Simulation summary

| Crystal | Symmetry | Theory | Volume [Å³ per atom] |
|---|---|---|---|
| CaY2OTe3 | Imm2 | r2SCAN+rVV10 | 31.7 |
| Ga3WN5 | Pca21 | r²SCAN | 10.8 |